{"compound": "In3P2As", "space_group": "C2221", "method": "PBE", "E_f [eV/atom]": -0.25}
{"compound": "hexagonal Sb2Ge2Te5", "space_group": "P-3m1", "method": "rev-vdW-DF2", "E_f [eV/atom]": -0.11, "experiment": "formation enthalpy -96.16 kJ/mol, or -0.1107 eV/atom (layered tetradymite-like, 298 K, silver-saturated, extrapolated from 455-505 K, EMF of galvanic cells)"}
{"compound": "MnFeNi6", "space_group": "P4/mmm", "method": "PBEsol", "remark": "doubtful: it includes the strain energy of another functional's geometry", "E_f [eV/atom]": -0.08}
{"compound": "Cu3PBi", "space_group": "Pmm2, orthorhombic", "method": "PET-MAD-S 1.6 (machine-learned potential)", "remark": "doubtful: it relaxed to a cell whose proportions differ from the given one's by over 8%", "E_f [eV/atom]": 0.14}
{"compound": "HfZrMoN3", "space_group": "Imm2, orthorhombic", "method": "MACE-MPA-0 (machine-learned potential)", "E_f [eV/atom]": -1.11}
{"compound": "MgHgTe2", "space_group": "R3m", "method": "PBEsol", "E_f [eV/atom]": -0.46}
{"compound": "SrRu2NbO6", "space_group": "Fm-3m, cubic", "method": "SevenNet-0 (machine-learned potential)", "E_f [eV/atom]": -1.12}
{"compound": "Pb2ZrSnO6", "space_group": "P4mm, tetragonal", "method": "LDA", "E_f [eV/atom]": -2.29}
{"compound": "HfVO4", "space_group": "I-4m2, tetragonal", "system": "Imm2 starting structure", "method": "PBEsol", "E_f [eV/atom]": -2.96}
{"compound": "GeSiN2", "space_group": "P-6m2", "method": "rev-vdW-DF2", "E_f [eV/atom]": 0.19}
{"compound": "CsLiCrO3", "space_group": "Cmcm, orthorhombic", "method": "PBE+U", "E_f [eV/atom]": -2.03}
{"compound": "Mg4MnNi", "space_group": "P6_222, hexagonal", "method": "PBE", "E_f [eV/atom]": 0.05}
{"compound": "YAlO3", "space_group": "R-3c, rhombohedral", "method": "PBE", "E_f [eV/atom]": -3.28, "experiment": "YAlO3 (perovskite, Pnma): formation enthalpy -1813.4 kJ/mol (298 K)"}
{"compound": "Sc2BiAlO6", "space_group": "P-6m2, hexagonal", "method": "SCAN", "E_f [eV/atom]": -2.80}
{"compound": "Ni8In3Bi", "space_group": "P-6m2, hexagonal", "method": "RPBE", "remark": "doubtful: it includes the strain energy of another functional's geometry", "E_f [eV/atom]": 0.06}
{"compound": "Lu2TaNbO8", "space_group": "Immm, orthorhombic", "method": "r²SCAN+rVV10", "remark": "doubtful: it includes the strain energy of another functional's geometry", "E_f [eV/atom]": -3.39}
{"compound": "FePt3Pd2", "space_group": "Pmmm, orthorhombic", "method": "PBE", "E_f [eV/atom]": -0.11}
{"compound": "KLiBr3", "space_group": "R-3c, rhombohedral", "method": "LAK", "remark": "doubtful: it includes the strain energy of another functional's geometry", "E_f [eV/atom]": -1.46}
{"compound": "Al2NP", "space_group": "P3m1", "method": "PBEsol", "E_f [eV/atom]": -0.71}
{"compound": "Ca2AuN", "space_group": "Fm-3m", "method": "PBEsol", "E_f [eV/atom]": -0.27}
{"compound": "Ge4SnS3Te2", "space_group": "I4mm, tetragonal", "method": "PET-OMat-S (machine-learned potential)", "E_f [eV/atom]": -0.13}
{"compound": "ZnSiPSb", "space_group": "Pmm2", "method": "revPBE", "remark": "doubtful: it includes the strain energy of another functional's geometry", "E_f [eV/atom]": 0.03}
{"compound": "Ag2In2Si", "space_group": "Cm, monoclinic", "method": "PET-OMAD-S (machine-learned potential)", "E_f [eV/atom]": 0.16}
{"compound": "ScN", "space_group": "Fm-3m, cubic", "method": "LDA", "E_f [eV/atom]": -2.32, "experiment": "formation enthalpy -67.5 kcal/mol, or -1.46 eV/atom"}